Computed values

[DD-r2SCAN] low quartz (silicon dioxide), carbon at the oxygen position (C_O), most favourable atomic arrangement for each defect charge (remark: the supercell may bias an open shell's anisotropy; not checked against measurements): slope of the defect formation energy versus biaxial strain in the (001) plane (tensile positive) for charge state 0 = -49 meV/%, strain sensitivity of the defect formation energy under [100] uniaxial tensile stress, signed minimum over orientations (q = 0) = -51 meV/%, highest slope of formation energy vs. tensile strain among defect orientations, uniaxial stress along [100], charge 0 = -6 meV/%
[DD-r2SCAN] HfZrO4 (hafnium zirconate) (space group #7), magnesium at the hafnium position (Mg_Hf), ordered alloy, lowest-energy configuration for each charge state (remark: the supercell may bias an open shell's anisotropy; not checked against measurements): ∂E^f/∂ε_biax, (001) plane, tensile ε > 0, q = -1, EF = VBM = 23 meV/%, strain derivative of the defect formation energy under uniaxial tension along [100], charge state -1, Fermi level at the VBM = 31 meV/%
[HSE06] monoclinic hafnium dioxide, mercury at the hafnium position (Hg_Hf), most favourable atomic arrangement for each defect charge (remark: the supercell may bias an open shell's anisotropy; not checked against measurements): ∂E^f/∂ε_biax, (001) plane, tensile ε > 0, q = -1, EF = VBM = -191 meV/%, strain derivative of the defect formation energy under uniaxial tension along [100], charge state -1, Fermi level at the VBM = -97 meV/%
[r2SCAN] InGaZnO4 (indium gallium zinc oxide) (space group #10), tungsten at the gallium position (W_Ga), cation-ordered cell, minimum-energy defect configuration for every charge state (remark: the supercell may bias an open shell's anisotropy; not checked against measurements): ∂E^f/∂ε_biax, (001) plane, tensile ε > 0, q = +2, EF = VBM = 65 meV/%, strain derivative of the defect formation energy under uniaxial tension along [100], charge state +2, Fermi level at the VBM = 15 meV/%
[HSE06] rutile SnO2 (space group P42/mnm), Ga on Sn's site next to a vacancy of O, in its lowest form at each charge (remark: the supercell may bias an open shell's anisotropy; not checked against measurements): ∂E^f/∂ε_biax, (001) plane, tensile ε > 0, q = +2, EF = VBM = 47 meV/%, dE_f/dε for uniaxial stress ∥ [100] (ε > 0 in tension, q = +2, EF = E_VBM, min. over orientations) = 7 meV/%, max ∂E_form/∂ε for [100] uniaxial stress, tension positive, maximum taken over orientations, charge state q = +2, εF = VBM = 12 meV/%
[r2SCAN] MgO (magnesia), pair made of a magnesium monovacancy and nitrogen at the oxygen position (V_Mg–N_O), most favourable atomic arrangement for each defect charge (remark: the supercell may bias an open shell's anisotropy; not checked against measurements): lowest (most negative or least positive) strain derivative of the formation energy among defect orientations, (001) biaxial tension, charge state -1, Fermi level at the valence band maximum = -101 meV/%, largest (most positive) strain derivative of the formation energy among defect orientations, (001) biaxial tension, charge state -1, Fermi level at the valence band maximum = -47 meV/%, dE_f/dε for uniaxial stress ∥ [110] (ε > 0 in tension, q = -1, EF = E_VBM, min. over orientations) = -85 meV/%, max ∂E_form/∂ε for [110] uniaxial stress, tension positive, maximum taken over orientations, charge state q = -1, εF = VBM = -11 meV/%
[r2SCAN] β-gallia (space group #12), pair made of a gallium monovacancy and nitrogen at the oxygen position (V_Ga–N_O), most favourable atomic arrangement for each defect charge (remark: the supercell may bias an open shell's anisotropy; not checked against measurements): ∂E^f/∂ε_biax, (001) plane, tensile ε > 0, q = +3, EF = VBM = 98 meV/%, strain derivative of the defect formation energy under uniaxial tension along [100], charge state +3, Fermi level at the VBM = 3 meV/%
[HSEsol] bixbyite In2O3 (space group Ia-3), Cu on In's site, in its lowest form at each charge (remark: the supercell may bias an open shell's anisotropy; not checked against measurements): lowest (most negative or least positive) strain derivative of the formation energy among defect orientations, (001) biaxial tension, charge state -1, Fermi level at the valence band maximum = 19 meV/%, largest (most positive) strain derivative of the formation energy among defect orientations, (001) biaxial tension, charge state -1, Fermi level at the valence band maximum = 47 meV/%, dE_f/dε for uniaxial stress ∥ [110] (ε > 0 in tension, q = -1, EF = E_VBM, min. over orientations) = -25 meV/%, max ∂E_form/∂ε for [110] uniaxial stress, tension positive, maximum taken over orientations, charge state q = -1, εF = VBM = 57 meV/%
[HSE06] zircon-type hafnium orthosilicate, titanium at the hafnium position (Ti_Hf), most favourable atomic arrangement for each defect charge (remark: the supercell may bias an open shell's anisotropy; not checked against measurements): ∂E^f/∂ε_biax, (001) plane, tensile ε > 0, q = -1, EF = VBM = 13 meV/%, strain derivative of the defect formation energy under uniaxial tension along [100], charge state -1, Fermi level at the VBM = 6 meV/%
[r2SCAN] sinoite (disilicon dinitride oxide), pair made of a nitrogen monovacancy and an oxygen-on-nitrogen antisite defect (V_N–O_N), most favourable atomic arrangement for each defect charge (remark: the supercell may bias an open shell's anisotropy; not checked against measurements): ∂E^f/∂ε_biax, (001) plane, tensile ε > 0, q = -1, EF = VBM = -143 meV/%, strain derivative of the defect formation energy under uniaxial tension along [100], charge state -1, Fermi level at the VBM = 7 meV/%
[DD-r2SCAN] sapphire (aluminium oxide), carbon at the oxygen position (C_O), most favourable atomic arrangement for each defect charge (remark: the supercell may bias an open shell's anisotropy; not checked against measurements): ∂E^f/∂ε_biax, (001) plane, tensile ε > 0, q = -1, EF = VBM = -273 meV/%, dE_f/dε for uniaxial stress ∥ [100] (ε > 0 in tension, q = -1, EF = E_VBM, min. over orientations) = -115 meV/%, max ∂E_form/∂ε for [100] uniaxial stress, tension positive, maximum taken over orientations, charge state q = -1, εF = VBM = -87 meV/%
[DD-r2SCAN] anatase TiO2 (space group I41/amd), Ni on Ti's site, in its lowest form at each charge (remark: the supercell may bias an open shell's anisotropy; not checked against measurements): ∂E^f/∂ε_biax, (001) plane, tensile ε > 0, q = -2, EF = VBM = -172 meV/%, strain derivative of the defect formation energy under uniaxial tension along [100], charge state -2, Fermi level at the VBM = -69 meV/%
[DD-r2SCAN] beta-trisilicon tetranitride, chromium at the silicon position (Cr_Si), most favourable atomic arrangement for each defect charge (remark: the supercell may bias an open shell's anisotropy; not checked against measurements): slope of the defect formation energy versus biaxial strain in the (001) plane (tensile positive) for charge state 0 = -95 meV/%, strain sensitivity of the defect formation energy under [100] uniaxial tensile stress, signed minimum over orientations (q = 0) = -51 meV/%, highest slope of formation energy vs. tensile strain among defect orientations, uniaxial stress along [100], charge 0 = -12 meV/%
[DD-r2SCAN] cubic yttrium(III) oxide (space group #206), pair made of a hydrogen interstitial and fluorine at the oxygen position (H_i–F_O), most favourable atomic arrangement for each defect charge (remark: the supercell may bias an open shell's anisotropy; not checked against measurements): lowest (most negative or least positive) strain derivative of the formation energy among defect orientations, (001) biaxial tension, charge state -1, Fermi level at the valence band maximum = -74 meV/%, largest (most positive) strain derivative of the formation energy among defect orientations, (001) biaxial tension, charge state -1, Fermi level at the valence band maximum = -45 meV/%, dE_f/dε for uniaxial stress ∥ [110] (ε > 0 in tension, q = -1, EF = E_VBM, min. over orientations) = -40 meV/%, max ∂E_form/∂ε for [110] uniaxial stress, tension positive, maximum taken over orientations, charge state q = -1, εF = VBM = 4 meV/%
[DD-r2SCAN] tetragonal germanium oxide, molybdenum at the germanium position (Mo_Ge), most favourable atomic arrangement for each defect charge (remark: the supercell may bias an open shell's anisotropy; not checked against measurements): slope of the defect formation energy versus biaxial strain in the (001) plane (tensile positive) for charge state 0 = -97 meV/%, strain derivative of the defect formation energy under uniaxial tension along [100], charge state 0 = -25 meV/%
[DD-r2SCAN] hexagonal La2O3 (space group P-3m1), Cr on La's site, in its lowest form at each charge (remark: the supercell may bias an open shell's anisotropy; not checked against measurements): slope of the defect formation energy versus biaxial strain in the (001) plane (tensile positive) for charge state 0 = 170 meV/%, strain sensitivity of the defect formation energy under [100] uniaxial tensile stress, signed minimum over orientations (q = 0) = 18 meV/%, highest slope of formation energy vs. tensile strain among defect orientations, uniaxial stress along [100], charge 0 = 62 meV/%